Calculated properties

PET-OMat-S (machine-learned potential) predicts that monoclinic CdZnV2O7 [C2, monoclinic] (under biaxial strain of +0.75% in the (001) plane) has an atomic volume of 13.8 Å³ per atom.